Compound  System  Functional  Remark  Energy relative to the polar form [meV per 4-atom cell]
single GeSe sheet adopting the SnS crystal structure  at +2% strain along the armchair axis with the other axis held, in a form with no polar shift, on the polar form's lattice  DFT (PBEsol)  not checked against measurements  59.24
an SnS-type monolayer of GeS  at -2% biaxial strain, in a form with no polar shift, on the polar form's lattice  r2SCAN+rVV10  not checked against measurements; the gap closes away from the polar form, so it's sensitive to the k-mesh  776.75
SnS-type phase of monolayer SnS  at +4% strain along the zigzag axis with the other axis held, in a form with the polar displacement turned along the zigzag axis, on the polar form's lattice  DFT (PBEsol)  not checked against measurements; the polar form is unstable  -16.64